Simulation summary

We ran PBE on K₂MnVCl₆ (P2₁/c) and found that its calculated least direct gap is 0.84 eV.